PBEsol run on Al2IrLa (No. 160) (remark: without LO-TO splitting) finished: maximum zone-center phonon frequency (no LO-TO splitting) = 364 cm^-1
HSE06 run on FeCo8Ni3 (P-31m) finished: magnetic moment = 1.7 μ_B/atom
r2SCAN+SOC run on ordered Zr2Al0.75In0.25 (No. 44) (remark: doubtful: it includes the strain energy of another functional's geometry) finished: mixing energy relative to Zr2In and Zr2Al in the P63/mmc structure = 3.446 meV atom⁻¹
optB88-vdW run on InAu2Ca (No. 194) (remark: doubtful: it includes the strain energy of another functional's geometry) finished: formation enthalpy = -0.7 eV per atom
PBEsol run on Cd4Rh7PdBa4 (No. 8) finished: calculated electronic band gap = 0.0 eV
HSE06 run on trinickel aluminide (No. 59), (100) slab, 8.1 Å thick film (remark: doubtful: it includes the strain energy of another functional's geometry) finished: surface energy per unit area = 2.0 J/m²
PBEsol run on PtK2 (No. 225), (110) slab, 10.6 Å thick film finished: conduction band minimum below the vacuum level = 1.9 eV
PET-OMat-S (machine-learned potential) run on Sc2Ba2O5 (No. 55), cesium on the barium site (Cs_Ba), substitution level 1/8 finished: substitution energy E_sub = 4.2 eV
EAM (force field) run on WTi2 (No. 139), (110) slab, 6.8 Å thick film finished: surface energy per unit area = 1.7 J/m²
LDA run on CoHf6Se2 (No. 157), tellurium on the selenium site (Te_Se), substitution level 1/6 finished: density of states within about 0.4 eV of the Fermi energy = 0.641 states/eV per atom
SevenNet-l3i5 (machine-learned potential) run on InAgPd2Sc4 (No. 12) finished: volume per atom = 20 A^3/atom
WC run on SnGa3Ni4Sr2 (No. 21) finished: density of states within about 0.4 eV of the Fermi energy = 0.592 states/eV per atom
r²SCAN run on TiMo (Pmmn), (100) surface, 8.9 Å film finished: calculated electronic band gap = 0.0 eV
PBEsol run on CuSbTe (No. 198) finished: density of states within about 0.4 eV of the Fermi energy = 0.459 states/eV per atom
SevenNet-0 (machine-learned potential) run on CrB-type SrGe (Cmcm), Ca substituting for Sr, 1 in 16 finished: substitution energy E_sub = 0.0 eV
DD-PBE0 run on HfRb2ClBr5 (No. 107), tellurium on the bromine site (Te_Br) (5-fold site), substitution level 1/20 (remark: doubtful: the cell's symmetry or starting geometry may have kept it from a lower structure) finished: calculated widest band gap in the vicinity of the Fermi level = 2.843 eV, calculated occupied-unoccupied gap = 2.843 eV
SCAN+rVV10 run on VTaSi (No. 62) (remark: doubtful: it includes the strain energy of another functional's geometry) finished: formation enthalpy = -0.6 eV per atom
HSE06 run on IrRuO4 (No. 109) finished: formation enthalpy = -0.9 eV per atom
HSE06 run on Ti3Ir2Zn3 (P-62m), (10-10) surface, 18.1 Å film finished: calculated electronic band gap = 0.0 eV
PBEsol run on AlHf, film with its surfaces parallel to the (110) planes, ~12 Å thick, outermost Hf replaced by Ti finished: density of states within about 0.2 eV of the Fermi energy = 1.036 states/eV per atom
r2SCAN50 run on SnZnAg2S3Te (No. 1), selenium on the sulfur site (Se_S) (site 2 of 2), substitution level 1/15 finished: calculated widest band gap in the vicinity of the Fermi level = 3.438 eV, calculated occupied-unoccupied gap = 3.438 eV
r²SCAN run on B2 RuV (No. 221), yttrium on the vanadium site (Y_V), substitution level 1/16 finished: lattice parameter along the a axis = 3.015 Å, mean distance between the dopant and its 8 nearest neighbours = 2.765 Å, lattice volume change on a per-atom basis = 2.890 %
r²SCAN run on Al2Ni8RhNb (No. 123) finished: density of states within about 0.4 eV of the Fermi energy = 0.823 states/eV per atom
HSE06+BSE run on ordered Na0.5Li0.5O (No. 65) finished: ground-state direct-exciton binding energy = 3.564 eV, EX (lowest bright state) = 3.424 eV